Formula & Space group & Theory & Result \\
\hline
Sc$_{5}$Hf$_{3}$ & Pmm2 & r²SCAN & Drude plasma energy ħΩ_p 2.16 eV; rms electron group velocity at E$_{F}$ 2.23 ×10⁵ m/s; ρ$_{0λ}$ product 24.8 ×10⁻¹⁶ Ω m²; lowest free-carrier plasma energy 1.73 eV; largest principal value of ω$_{p}$ 2.78 eV; product of resistivity and electron mean free path along the most favourable axis 15.5 ×10⁻¹⁶ Ω m² \\
MgIn$_{4}$S$_{7}$ & P$\bar{3}$m1 & r2SCAN+rVV10 shifted to the HSE06 gap & refractive index n (λ → ∞) 2.61; electronic dielectric constant 6.84; index of refraction at 589 nm 2.92; long-wavelength birefringence 0.011; Δn at 589 nm 0.180; direct absorption edge (α = 1 μm⁻¹) 2.12 eV \\
NaSi$_{3}$As$_{3}$ & Pbam & r²SCAN & energy separation ΔE to the next valence band 0.00 eV \\
AgSn$_{5}$Te$_{6}$ & C2/m & r2SCAN+rVV10 & calculated electronic band gap E$_{g}$ with SOC included 0.00 eV \\
Mn$_{6}$O$_{7}$F$_{5}$ & Amm2 & HSE & maximum magnitude of the atomic-sphere moment μ(Mn) 3.37 Bohr magnetons \\
La$_{4}$NiIr & C2/m & r²SCAN & modulus of elasticity in shear 11.1 GPa; Young's modulus 28.9 GPa; Poisson ratio (ν) 0.30; mass density 6.93 g/cm^3; hydrostatic bulk modulus 17.9 GPa; A$_{U}$ 2.4 \\
CsSr$_{2}$PuO$_{5}$ & Immm & r2SCAN shifted to the HSE06 gap & direct absorption edge (α = 1 μm⁻¹) 3.33 eV; calculated blueshift of the absorption onset from the bandgap 0.44 eV; direct absorption edge (α = 10 μm⁻¹) 5.30 eV; direct absorption coefficient at 589 nm 0.00 per μm; maximum theoretical PV efficiency for a 0.5-micrometer-thick absorber (direct absorption only) 1.3 % \\
CeMn2I8 & C2/m & r2SCAN+U+rVV10 & Weiss constant θ -116 K \\